1. Zn₇Cd [Fm3̄m, cubic]: GAM K_0 56 GPa
2. PdMn₂Ti₃ [P4/mmm, tetragonal]: MACE-MPA-0 (machine-learned potential) G_H 61.58 GPa, Young's modulus (Voigt–Reuss–Hill average) 163.3 GPa, single-crystal elastic constant C11 268.4 GPa, single-crystal elastic constant C12 91.15 GPa, single-crystal elastic constant C13 112.7 GPa, single-crystal elastic constant C33 240.5 GPa